Computed values

In$_2$Ga$_5$Sb$_4$As$_3$ in #8 by r2SCAN → volume 27.8 Å^3/atom
ZrNiSi$_4$ in #166 by PET-OMat-S (machine-learned potential) → formation energy -0.40 eV atom⁻¹